Computed values

With DFT-r2SCAN, we obtain for Y3AuAl3Ge2 [#189] a color coordinate L* of 77, a CIELAB a* (+ red, − green) of 1, a b* value of -4 and a CIELAB chroma C* of 4.

Calculations on Ba2V2OSe2F2 [I4/mmm] with DFT-r2SCAN yield an average QTAIM atomic volume of Ba of 23.6 Å³, an average QTAIM atomic volume of V of 11.3 Å³, an average QTAIM atomic volume of O of 12.9 Å³, an average QTAIM atomic volume of Se of 30.0 Å³ and an average QTAIM atomic volume of F of 14.6 Å³.

With r2SCAN+U, we obtain for Tl2CoF6 [C2/m] a magnetic moment per atom of 0.00 Bohr magnetons per atom.

With DFT-r2SCAN, we obtain for Ag5Au4Al [#2] an orbital-resolved DOS at EF for Ag 4d (eV⁻¹ per Ag atom) of 0.045, an orbital-resolved DOS at EF for Au 5d (eV⁻¹ per Au atom) of 0.078 and an orbital-resolved DOS at EF for Al 3p (eV⁻¹ per Al atom) of 0.49.

Calculations on Sr2Au4Ge3Sb [#115] with DFT-r2SCAN yield an average QTAIM atomic volume of Sr of 19.2 Å³, an average QTAIM atomic volume of Au of 25.8 Å³, an average QTAIM atomic volume of Ge of 19.6 Å³ and an average QTAIM atomic volume of Sb of 25.6 Å³.

Calculations on Na2MnInS4 [#10] with DFT-r2SCAN yield a magnetic moment per atom of 0.50 Bohr magnetons per atom.

With r2SCAN + spin-orbit coupling, we obtain for V2Ga [Cmcm] a magnetic anisotropy energy density of 0.080 MJ/m³ and a MAE of 0.021 meV per magnetic atom.

Calculations on Ti4V(PO4)6 [#148] with DFT-HSE06 yield a calculated electronic band gap of 2.21 eV.